Calculated properties

MgHgSe10 (C2/m) by PBE → D(E) averaged from about 0.4 eV below to about 0.4 eV above EF 0.225 states/eV per atom
TaRuO4 (Pmmm) by LDA → D(E) averaged from about 0.4 eV below to about 0.4 eV above EF 0.585 states/eV per atom
CrFeCuGa (P4mm) by PBE → D(E) averaged from about 0.4 eV below to about 0.4 eV above EF 0.780 states/eV per atom, largest single-site spin moment (m_max) 3.130 Bohr magnetons
tetragonal Al4Cu15 (P4/mmm), -2% biaxial strain in the (001) plane by r2SCAN → D(E) averaged from about 0.4 eV below to about 0.4 eV above EF 0.293 states/eV per atom, mean in-plane stress σ∥ (positive = tensile) -3.523 GPa
monoclinic ordered W0.5Mo0.5SeTe (Pm), +3.6% shear strain between [100] and [010] by PBE+D3(BJ) → D(E) averaged from about 0.4 eV below to about 0.4 eV above EF 0.308 states/eV per atom, strain energy 5.122 meV/atom, shear stress σs 2.053 GPa
hexagonal Zr3Si3P8 (P-6) by r2SCAN+SOC → D(E) averaged from about 0.4 eV below to about 0.4 eV above EF 0.288 states/eV per atom
tetragonal MoO2 (molybdenum(IV) oxide) (P42nm), on the lattice of MnO2 by rSCAN → D(E) averaged from about 0.4 eV below to about 0.4 eV above EF 0.577 states/eV per atom
α-niobium subcarbide (Pnma), -1.6% uniaxial strain along [010] by WC → D(E) averaged from about 0.4 eV below to about 0.4 eV above EF 0.416 states/eV per atom
trigonal As3Al3N4Sb2 (P3m1) by LDA → D(E) averaged from about 0.4 eV below to about 0.4 eV above EF 0.364 states/eV per atom
monoclinic TaNb2VO8 (P2/m) by PBE (remark: doubtful) → D(E) averaged from about 0.4 eV below to about 0.4 eV above EF 0.575 states/eV per atom, near-EF spin polarization 33.97 %
BaPbZrNbO6 (P4/nmm) by PBE → D(E) averaged from about 0.4 eV below to about 0.4 eV above EF 0.277 states/eV per atom
cubic AlNi2O4 (Fd-3m) by LDA+U → D(E) averaged from about 0.4 eV below to about 0.4 eV above EF 0.329 states/eV per atom, near-EF spin polarization 99.96 %, largest single-site spin moment (m_max) 1.571 Bohr magnetons